Computed values

r²SCAN+rVV10 gives the reaction Ru(acac)2(CO)2 → RuC12H14O6* (in which the surface's Si-Si bond parts; Ru(acac)2(CO)2 = bis(acetylacetonato)dicarbonylruthenium) on Si(100)-(2×1), with one H on each dimer atom (2.36 nm² cell) a dTS(C–Si) of the bond formed in the reaction of 2.88 Å, a dTS(O–Si) of the bond formed in the reaction of 1.94 Å, an interatomic Si–Si distance at the TS for a bond that breaks of 3.01 Å and a minimum possible magnitude of the transition state's imaginary frequency of 299 cm⁻¹.